DFT results

We ran RPBE on rescaled r²SCAN geometries (VASP) on Li on Ru's site at the intrinsic stacking fault on (111) in Ru (space group Fm-3m) (remark: not checked against measurements) and found that its ΔE_seg (site adjacent to the fault plane, nearest position, negative = segregation favored) is 0.176 eV and its E_seg at the most stable site near the fault, negative for binding is -0.095 eV.
We ran PBEsol on an O substitutional in diamond-cubic Ge (at the experimental lattice constant, q = -2, point group Cs) and found that its O–Ge separation averaged over 2 neighbours of the defect's oxygen atom (64-site supercell, single-k-point sampling) is 1.858 Å.
We ran HSE06 on H on O's site in α-NbO2 (space group I41/a) (on the 16f site with 3 Nb neighbours at a mean 2.04 Å) (remark: a lower state may be missing; a further charge may be stable; this method missed its lab check) and found that its highest stable defect charge state is 1 e and its lower end of the stable charge-state range is -1 e.
When Al substituting for Si in HfSiO4 (space group I41/amd) is calculated with r²SCAN with HSE06 band edges + a polaron self-interaction correction (remark: the host's gap may be too narrow; this method missed its lab check), the (0/-) CTL above the VBM is 1.17 eV and the (0/-) CTL below the CBM is 6.08 eV.